First-principles data

crystal & space group & case & theory & atomic volume [Å³ per atom] \\
\hline
CaPd5AlGa & I4mm & - & PET-OMat-S (machine-learned potential) & 16 \\
Ta2Ni3 & P4/nmm & (001) in-plane biaxial strain of -1% & DFT-PBEsol & 13 \\